First-principles data

| Formula | Symmetry | System | Functional | Electron affinity (EA) [eV] |
|---|---|---|---|---|
| lanthanum scandate (LaScO3) | P-6m2 | (11-20) facet, 17.8 Å thin film | TPSS | 3.93 |
| strontium metavanadate (SrV2O6) | C2/m | (010) facet, 7.3 Å thin film | HISS+SOC | 3.18 |
| BaGaTaO5 | C2/c | (110) facet, 10.7 Å thin film | HSE12 | 0.93 |
| WMo2S4Te2 | Cm | sheet, 1 layer | r2SCAN+rVV10 | 3.78 |